Simulation summary

With DFT-r2SCAN, we obtain for YPd8Ga4 (I4/mmm) a CIELAB lightness of 79, an a* coordinate in CIELAB color space of 2, a CIELAB b* of 1 and a chroma C* of 2.
Calculations on SrLa4Se5 (I4/mmm) with r2SCAN+rVV10 yield a CIELAB lightness of 52, an a* coordinate in CIELAB color space of -8, a CIELAB b* of 22 and a chroma C* of 23.
Calculations on LaPd6Au (P4/mmm) with DFT-r2SCAN yield a CIELAB lightness of 75, an a* coordinate in CIELAB color space of 1, a CIELAB b* of -8 and a chroma C* of 8.
With DFT-r2SCAN, we obtain for Mg2Rh5BeB2 (P4/mbm) a CIELAB lightness of 75, an a* coordinate in CIELAB color space of 4, a CIELAB b* of 2 and a chroma C* of 5.
With DFT-r2SCAN, we obtain for Nb2IrPd (P4/mmm) a CIELAB lightness of 84, an a* coordinate in CIELAB color space of -3, a CIELAB b* of 5 and a chroma C* of 6.
Calculations on La6N2Se3S (C2/m) with DFT-r2SCAN yield a CIELAB lightness of 39, an a* coordinate in CIELAB color space of 12, a CIELAB b* of -19 and a chroma C* of 22.
Calculations on MoMnPt2 (P4/mmm) with DFT-r2SCAN yield a CIELAB lightness of 82, an a* coordinate in CIELAB color space of 1, a CIELAB b* of -2 and a chroma C* of 2.
With r2SCAN+rVV10, we obtain for Sn4SbAsTe2 (P2/m) a CIELAB lightness of 88, an a* coordinate in CIELAB color space of 2, a CIELAB b* of -4 and a chroma C* of 5.
With DFT-r2SCAN, we obtain for V6MnNi (Pm-3) a CIELAB lightness of 85, an a* coordinate in CIELAB color space of 0.00, a CIELAB b* of 7 and a chroma C* of 7.
With DFT-r2SCAN, we obtain for Mn2FeCo (F-43m) a CIELAB lightness of 78, an a* coordinate in CIELAB color space of -2, a CIELAB b* of -1 and a chroma C* of 2.
Calculations on CaIrZn4 (Pmma) with DFT-r2SCAN yield a CIELAB lightness of 84, an a* coordinate in CIELAB color space of -4, a CIELAB b* of 13 and a chroma C* of 14.
Calculations on Y4MgIr (F-43m) with DFT-r2SCAN yield a CIELAB lightness of 80, an a* coordinate in CIELAB color space of -3, a CIELAB b* of 0.00 and a chroma C* of 3.
Calculations on CuZn5 (Cm) with DFT-r2SCAN yield a CIELAB lightness of 87, an a* coordinate in CIELAB color space of 0.00, a CIELAB b* of -5 and a chroma C* of 5.
Calculations on HfZrAs (P-62m) with DFT-r2SCAN yield a CIELAB lightness of 84, an a* coordinate in CIELAB color space of -5, a CIELAB b* of 13 and a chroma C* of 14.
Calculations on La2AgAl7 (P-4m2) with DFT-r2SCAN yield a CIELAB lightness of 83, an a* coordinate in CIELAB color space of 1, a CIELAB b* of 3 and a chroma C* of 3.
Calculations on Ir4GaAl3 (P4/mmm) with DFT-r2SCAN yield a CIELAB lightness of 72, an a* coordinate in CIELAB color space of 2, a CIELAB b* of 3 and a chroma C* of 4.